With r²SCAN+rVV10, we obtain for TaO₂F in Pnma, No. 62 a bulk modulus of 77 GPa. Experiment gives TaO2F (Pm-3m) a bulk modulus of 36 GPa.